Calculations on the (11-20) surface of Co2Ag3Cu [No. 156] (slab thickness = 5.4 Å) with PBEsol yield a computed energy band gap of 0.00 eV.

Calculations on the (001) surface of anticotunnite magnesium silicide (slab thickness = 4.0 Å) with r2SCAN (remark: doubtful: the gap is so narrow that the bands may be crossed or inverted) yield a computed energy band gap of 0.08 eV. In experiments on bulk Mg2Si (Fm-3m), the band gap is 0.8 eV (approximate value).

With PBEsol, we obtain for Zn2Si [Fm-3m] a computed energy band gap of 0.00 eV.

With PBEsol, we obtain for the (100) surface of WPtNi [I4mm] (5.4 Å film) a computed energy band gap of 0.00 eV.

With HSEsol, we obtain for Ni3Sn2Sb [No. 63] a computed energy band gap of 0.00 eV.

Calculations on a film with its surfaces parallel to the (001) planes of TiNiCu2 (~10 Å thick ({001} of the parent tetragonal lattice), outermost Cu replaced by Ag) with HSE06 yield a computed energy band gap of 0.00 eV.

With MS1, we obtain for the (001) surface of InBr2 (indium dibromide) [No. 52] (slab thickness = 15.5 Å) a computed energy band gap of 3.05 eV.

Calculations on the (110) surface of W3Cr [No. 225] (slab thickness = 8.7 Å) with SCAN+rVV10 yield a computed energy band gap of 0.00 eV.

Calculations on the (010) surface of BaSrMgAs2 [No. 36] (slab thickness = 17.3 Å) with GW (G0W0 from r2SCAN) yield a computed energy band gap of 1.79 eV.

Calculations on the (110) surface of RhO2 (rhodium dioxide) [No. 205] (slab thickness = 10.2 Å) with HSE06 yield a computed energy band gap of 0.00 eV.

Calculations on a film with its surfaces parallel to the (100) planes of SrCuO2 (~9 Å thick, outermost Cu replaced by Zn) with optB88-vdW yield a computed energy band gap of 0.00 eV.

Calculations on the (010) surface of FeCoPt2 [No. 8] (slab thickness = 5.4 Å) with HSE06 yield a computed energy band gap of 0.00 eV.